[PBEsol] MgZnPb4Sn2Se4S4 (Pm): atomic volume = 24.5 Å³ per atom
[r²SCAN+rVV10] InBiSb₂Ga₂Te₉ (Cm, monoclinic) (remark: doubtful: it includes the strain energy of another functional's geometry): formation enthalpy = -0.20 eV atom⁻¹
[LDA] Y2ZnIn (Fm-3m), (110) surface, 12.8 Å film (remark: doubtful: it includes the strain energy of another functional's geometry): surface energy = 1.21 J m-2
[GFN1-xTB (tight binding)] ordered Sn₀.₅Si₀.₁Ge₀.₄ (Cm, monoclinic): atomic volume = 27.9 Å³ per atom
[PBEsol] cerium ditelluride (P4/nmm, tetragonal), neutral Te-site vacancy (V(Te)) (5-fold site), in the cerium-rich limit, using a cell of 24 atoms: formation energy = 1.54 eV
[HSE06] BeCN2 (I-4m2), (100) surface, 8.9 Å film: ionization energy = 6.85 eV
[r²SCAN+D3(BJ)] ZrSn₃S₈ (P2/m, monoclinic) (remark: doubtful: it includes the strain energy of another functional's geometry): formation enthalpy = -0.89 eV atom⁻¹
[HSE06] KScTl₂I₆ (R3, rhombohedral), Te substitutional on I (Te(I)) (site 1 of 2), 1 out of 18: computed maximum gap around the Fermi energy = 1.731 eV, computed gap between the highest occupied and lowest unoccupied levels = 1.133 eV, total magnetic moment per cell = 1 μ_B, maximum local spin moment = 0.463 μ_B